Simulation summary

Compound; Space group; Case; Method; Result
rhombohedral BiCaBaBr; R-3m; Br_Bi[0], 32-atom cell, from the pure elements; r²SCAN; ΔEf 0.87 eV
monoclinic Zn4CdMg3S8; Cm; Li_Mg (site 2 of 3), 1 in 6; GGA-PBEsol; "calculated max. energy gap near EF 2.255 eV; calculated occupied-unoccupied gap 0.000 eV"